Calculated properties

[scalar-relativistic CCSD(T)] isolated neutral Al–Ar atom pair, pair energy minus the sum of the isolated-atom energies, lowest state found (remark: not checked against measurements): energy relative to the separated atoms at R = 2.8 Å = 0.184 eV, energy relative to the separated atoms at R = 3 Å = 0.085 eV, energy relative to the separated atoms at R = 3.25 Å = 0.020 eV
[scalar-relativistic LDA] isolated neutral Ni–Os atom pair, pair energy minus the sum of the isolated-atom energies, lowest state found (remark: not checked against measurements): energy relative to the separated atoms at R = 0.35 Å = 7530.0 eV, energy relative to the separated atoms at R = 0.4 Å = 5077.2 eV, energy relative to the separated atoms at R = 0.45 Å = 3546.2 eV, energy relative to the separated atoms at R = 0.5 Å = 2543.6 eV, energy relative to the separated atoms at R = 0.6 Å = 1352.9 eV, energy relative to the separated atoms at R = 0.7 Å = 727.9 eV
[scalar-relativistic LDA] isolated neutral V–Pt atom pair, pair energy minus the sum of the isolated-atom energies, lowest state found (remark: not checked against measurements; lacks spin-orbit coupling, which matters here): energy relative to the separated atoms at R = 1.6 Å = 0.349 eV, energy relative to the separated atoms at R = 1.8 Å = -4.276 eV, energy relative to the separated atoms at R = 2 Å = -5.570 eV
[scalar-relativistic MP2] an isolated pair of neutral O and Hf atoms, lowest electronic state found, relative to the separate atoms (remark: not checked against measurements): energy relative to the separated atoms at R = 0.5 Å = 840.0 eV, energy relative to the separated atoms at R = 0.6 Å = 456.8 eV, energy relative to the separated atoms at R = 0.7 Å = 251.6 eV
[scalar-relativistic ωB97M-V] an isolated pair of neutral Ar and Ti atoms, lowest electronic state found, relative to the separate atoms (remark: not checked against measurements): energy relative to the separated atoms at R = 1.8 Å = 4.398 eV, energy relative to the separated atoms at R = 2 Å = 2.121 eV, energy relative to the separated atoms at R = 2.2 Å = 1.118 eV, energy relative to the separated atoms at R = 2.4 Å = 0.676 eV, energy relative to the separated atoms at R = 2.6 Å = 0.456 eV, energy relative to the separated atoms at R = 2.8 Å = 0.315 eV
[scalar-relativistic Hartree-Fock] isolated neutral Mg–Bi atom pair, pair energy minus the sum of the isolated-atom energies, lowest state found (remark: not checked against measurements): energy relative to the separated atoms at R = 0.6 Å = 855.6 eV, energy relative to the separated atoms at R = 0.7 Å = 519.5 eV, energy relative to the separated atoms at R = 0.8 Å = 330.2 eV, energy relative to the separated atoms at R = 0.9 Å = 210.6 eV
[scalar-relativistic Hartree-Fock] an isolated pair of neutral Pd and Hf atoms, lowest electronic state found, relative to the separate atoms (remark: not checked against measurements): energy relative to the separated atoms at R = 0.8 Å = 639.4 eV, energy relative to the separated atoms at R = 0.9 Å = 376.9 eV, energy relative to the separated atoms at R = 1 Å = 226.8 eV
[scalar-relativistic Hartree-Fock] an isolated pair of neutral C and Sn atoms, lowest electronic state found, relative to the separate atoms (remark: not checked against measurements): energy relative to the separated atoms at R = 1.6 Å = 2.067 eV, energy relative to the separated atoms at R = 1.8 Å = -0.779 eV
[scalar-relativistic r2SCAN] isolated neutral C–Ni atom pair, pair energy minus the sum of the isolated-atom energies, lowest state found (remark: not checked against measurements): energy relative to the separated atoms at R = 0.1 Å = 11827.1 eV, energy relative to the separated atoms at R = 0.125 Å = 8220.8 eV, energy relative to the separated atoms at R = 0.15 Å = 5964.8 eV, energy relative to the separated atoms at R = 0.2 Å = 3389.6 eV, energy relative to the separated atoms at R = 0.25 Å = 2081.1 eV, energy relative to the separated atoms at R = 0.3 Å = 1365.3 eV
[scalar-relativistic MP2] isolated neutral Mg–Mo atom pair, pair energy minus the sum of the isolated-atom energies, lowest state found (remark: not checked against measurements): energy relative to the separated atoms at R = 0.6 Å = 557.5 eV, energy relative to the separated atoms at R = 0.7 Å = 334.0 eV, energy relative to the separated atoms at R = 0.9 Å = 143.9 eV, energy relative to the separated atoms at R = 1 Å = 97.11 eV, energy relative to the separated atoms at R = 1.1 Å = 65.72 eV, energy relative to the separated atoms at R = 1.2 Å = 43.61 eV
[scalar-relativistic LDA] an isolated pair of neutral Mn and Lu atoms, lowest electronic state found, relative to the separate atoms (remark: not checked against measurements): energy relative to the separated atoms at R = 2.2 Å = -1.925 eV
[scalar-relativistic ωB97M-V] isolated neutral He–N atom pair, pair energy minus the sum of the isolated-atom energies, lowest state found (remark: not checked against measurements): energy relative to the separated atoms at R = 0.05 Å = 3041.1 eV, energy relative to the separated atoms at R = 0.07 Å = 1969.3 eV, energy relative to the separated atoms at R = 0.1 Å = 1208.5 eV, energy relative to the separated atoms at R = 0.125 Å = 874.3 eV, energy relative to the separated atoms at R = 0.15 Å = 661.0 eV, energy relative to the separated atoms at R = 0.2 Å = 406.9 eV
[scalar-relativistic r2SCAN] isolated neutral N–Sb atom pair, pair energy minus the sum of the isolated-atom energies, lowest state found (remark: not checked against measurements): energy relative to the separated atoms at R = 1.6 Å = -1.906 eV, energy relative to the separated atoms at R = 1.8 Å = -3.298 eV
[scalar-relativistic LDA] isolated neutral Be–N atom pair, pair energy minus the sum of the isolated-atom energies, lowest state found (remark: not checked against measurements): energy relative to the separated atoms at R = 0.25 Å = 467.3 eV, energy relative to the separated atoms at R = 0.3 Å = 309.0 eV, energy relative to the separated atoms at R = 0.35 Å = 212.4 eV, energy relative to the separated atoms at R = 0.4 Å = 151.3 eV, energy relative to the separated atoms at R = 0.45 Å = 111.5 eV, energy relative to the separated atoms at R = 0.5 Å = 84.74 eV
[scalar-relativistic ωB97M-V] isolated neutral B–Ne atom pair, pair energy minus the sum of the isolated-atom energies, lowest state found (remark: not checked against measurements): energy relative to the separated atoms at R = 0.25 Å = 794.2 eV, energy relative to the separated atoms at R = 0.3 Å = 556.7 eV, energy relative to the separated atoms at R = 0.35 Å = 409.9 eV, energy relative to the separated atoms at R = 0.4 Å = 301.0 eV, energy relative to the separated atoms at R = 0.45 Å = 220.6 eV, energy relative to the separated atoms at R = 0.5 Å = 161.5 eV
[scalar-relativistic Hartree-Fock] isolated neutral Se–Zr atom pair, pair energy minus the sum of the isolated-atom energies, lowest state found (remark: not checked against measurements): energy relative to the separated atoms at R = 1.3 Å = 51.62 eV, energy relative to the separated atoms at R = 1.4 Å = 34.54 eV, energy relative to the separated atoms at R = 1.5 Å = 22.71 eV, energy relative to the separated atoms at R = 1.6 Å = 14.05 eV, energy relative to the separated atoms at R = 1.8 Å = 3.883 eV, energy relative to the separated atoms at R = 2 Å = -0.762 eV